DFT results

r2SCAN predicts that the (110) surface of zinc-blende SiGe [F-43m] (7.8 Å film, hydrogen-capped) has a valence band maximum below the vacuum level of 4.7 eV.

HSE06 predicts that a 2D sheet of monoclinic GeSb4Se4SnTe4 [#8] (1 layer) (remark: doubtful: the step to a band edge, which was taken from another method's bands, may not hold here) has a valence band maximum below the vacuum level of 5.1 eV.

LDA gives the (100) surface of MgTa2O6 [P42/mnm] (4.7 Å film) a valence band maximum below the vacuum level of 8.3 eV.

vdW-DF2 gives the rhombohedral AsGaInSb (11-20) surface [#160] (10.8 Å film) a valence band maximum below the vacuum level of 4.8 eV.